First-principles data

Within HISS, Sn on Zn's site with added H near the interface of amorphous Al2O3 on amorphous InGaZn4O7 (0.3 Å into the amorphous InGaZn4O7 from interface 1) (remark: one site in one model; a metastable level in HSE06; the same calculation in HSE06 missed its lab check) is found to have an ε(+2/+1) − E_VBM, a-InGaZn4O7 of 1.86 eV.